1. SnGeSi2O8 [C2]: r2SCAN (remark: doubtful: it includes the strain energy of another functional's geometry) formation energy from the elements -2.32 eV atom⁻¹